Computed values

Q: What does r2SCAN on r2SCAN+rVV10 geometries give for a C atom (in CHO2; bonded to H and 2 O) of reacted HCOOH (split into CHO2 (on Hf) and H (on O)) on clean (001)-oriented monoclinic HfO2 surface (adsorbate coverage of 0.95 per nm²) (remark: the surface is metastable, as it has a lower form; other products may be lower; less sure, as electrons probably drifted into a level that the hole pulls down)?
A: The Bader charge of C with the core hole (hole charge included) is 0.55 e and the number of electrons gained by the adsorbate on core-hole formation from Bader analysis, which overestimates the charge transfer is 0.40.

Q: What does rev-vdW-DF2//r2SCAN+rVV10 give for the reaction OMe* → H2C=O* + H* (ligand's decomposition on a metal; following MeOH → OMe* + H) on unpassivated Co(0001) surface (A = 0.84 nm² per surface cell)?
A: The barrier height is 0.93 eV and the E_a,rev is 0.38 eV.

Q: What does HSE06 on r2SCAN geometries give for an H atom (of a hydroxyl; nearest O at 0.974 and 2.06 Å; its O has Zn at 2.00 Å (which has 5 O), Zn at 2.03 Å (4 O)) at interstitial H (charge -1; as a hydroxyl; nearest metals Zn at 2.4 Å, Zn at 2.4 Å, Zn at 2.7 Å, Zn at 2.9 Å and Ga at 3.3 Å) in a-Ga-Zn-O (cation ratio Ga:Zn = 1:2) (remark: such values missed their lab check, which had only other elements; a learned potential made the glass; metals trap two of the electrons, and in HSE06 such forms are almost never as stable as charge +1; includes a lasting rearrangement of the glass)?
A: The C_Q(²H) is 0.272 MHz and the asymmetry η_Q of the quadrupole coupling tensor is 0.10.

Q: What does rev-vdW-DF2 give for the reaction SiHCl* → SiH* + Cl* on Co/Si-terminated CoSi2(110) (remark: this method missed its lab check)?
A: The forward activation barrier from the adsorbed reactant is 0.28 eV.

Task: estimate the ωB97X-D3(BJ) result for the transition state of the gas-phase protolysis Al(N(CH3)2)3 + PH3 → Al(N(CH3)2)2(PH2) + HN(CH3)2 (singlet PES).
Answer: r_Al–N (breaking bond) 1.88 Å, Al–N Mayer BO (bond being broken) 0.77, r_H–P (breaking bond) 1.70 Å, H–P Mayer BO (bond being broken) 0.53, length of the forming Al–P bond 2.73 Å and Mayer bond order (MBO) of the Al–P bond being formed 0.51

Q: What does PBEsol on r2SCAN geometries give for the Al knock-on in AlSb in F-43m (primary knock-on atom with 4 bonds to Sb, initial kinetic energy 9.95 eV, directed along [0.27 -0.77 1], 48° from head-on with a bonded neighbor, aimed 1.1 Å wide of the Al atom 4.2 Å ahead, one 144-atom simulation at 0 K) (remark: not checked against measurements)?
A: The highest potential energy of any trajectory frame, referenced to the ideal crystal is 6.98 eV.

Task: estimate the r2SCAN on r2SCAN+rVV10 geometries result for a surface O atom (bonded to 2 H and Ta; donating an H bond to O; 2.0 Å below the adsorbate-free surface's top heavy atom) beside reacted SiCl4 (split into Cl3Si (on O) and Cl (with no bond to the surface)) on amorphous Ta2O5 with 4.7 OH per nm² (coverage 0.79 per nm²) (remark: one small patch, and a learned potential made the glass; the surface is metastable, as it has a lower form; other products may be lower).
Answer: O Bader charge (ground state) -1.28 e and Bader charge of O with the core hole (hole charge included) -0.85 e

Task: estimate the HISS result for a defect pair of an aluminum-site vacancy and substitutional silicon on the aluminum site (V_Al–Si_Al) in w-AlN (overall spin moment 1 μB when the defect charge is -1, 0 μB when it is -2, metastable arrangement when it is -1) (remark: such values missed their lab check).
Answer: classical (Franck-Condon) emission energy for radiative electron capture at charge -1 2.68 eV, Franck-Condon photoionization energy for electron release from charge -2 4.52 eV, E_em^vert (h⁺ capture, initial q = -2) 2.10 eV and vertical absorption energy for exciting a valence band electron to the defect at charge -1 3.94 eV

Task: estimate the PBE0-D3(BJ) on r2SCAN+rVV10 geometries result for the reaction Sn-O + H2 → Sn-H + H-O of one molecule with one Sn-O bond in ZnSnO3 (amorphous) (site: one bond selected for low TS energy, length: 1.96 Å, attacked Sn neighbours: 5 O, leaving O neighbours: 2 Zn + 1 Sn, angles to the bond at O: 104°, 124°) (remark: not checked against measurements; a learned potential made the glass; the search is unsure in glasses with a metal; the energy may include a settling of the glass).
Answer: energy of the unreacted molecule adjacent to the bond vs. the isolated molecule and guest-free glass 0.67 eV

Q: What does DFT (r2SCAN) give for a defect pair of substitutional zirconium on the aluminum site and substitutional nitrogen on the oxygen site (Zr_Al–N_O) in corundum (Al2O3) (lowest-energy structure taken separately for each charge) (remark: the supercell may bias an open shell's anisotropy; not checked against measurements)?
A: The minimum principal component of the elastic dipole tensor, charge state -1, Fermi level at the valence band maximum (positive for expansion) is 14.0 eV, the middle eigenvalue of the elastic dipole tensor, charge state -1, E_F at the valence band maximum (positive for lattice expansion) is 27.7 eV and the highest principal component of the elastic dipole tensor, P_max (charge state -1, Fermi level at the valence band maximum, positive for expansion of the host) is 31.7 eV.

Q: What does PBEsol on r2SCAN geometries give for Be migration by the vacancy mechanism in NbN in P-6m2 (on Nb's site, paired with a vacancy of Nb) (remark: not checked against measurements)?
A: The solute–vacancy binding energy (positive = attractive) is 1.21 eV.

Q: What does DFT (r2SCAN) give for Zr at the Cu Σ11 (332) symmetric tilt GB with [1-10] tilt axis (fcc) (substitutional at the most open Cu site, one solute per 1.20 nm²) (remark: this method missed its lab check)?
A: The segregation energy from substitutional solution in bulk copper (negative when the solute is bound) is -0.85 eV.